Calculated properties

h-boron nitride (P63/mmc, No. 194), N–O defect pair (N_{B}–O_{N}), at the measured lattice, charge 0, spin 1/2, about Cs symmetry, nucleus: B with 1 O at 1.37 Å and 2 N at 1.43 to 1.45 Å, 2.9 Å from the atom with the most spin, mean of 2 alike by r2SCAN on HSE06 geometries (remark: in a test radical the isotropic part was over 25% off the all-electron value) → isotropic ¹¹B hyperfine coupling constant -0.12 MHz, axial part b of the boron-11 hyperfine tensor (where A∥ = a + 2b) 0.66 MHz
4H-SiC (P63mc), B on C's site next to Be on Si's site, 4H polytype, charge -2, spin 1/2, on the hexagonal site of Si and the quasi-cubic site of C, about Cs symmetry, nucleus: B with 3 Si at 1.91 Å and 1 Be at 2.12 Å, part of the defect and with the most spin by DD-PBE0 on HSE06 geometries → isotropic ¹¹B hyperfine coupling constant 68.4 MHz, axial part b of the boron-11 hyperfine tensor (where A∥ = a + 2b) 30.4 MHz, e²qQ/h for ¹¹B 2.16 MHz, local spin population from Voronoi analysis 0.478 electrons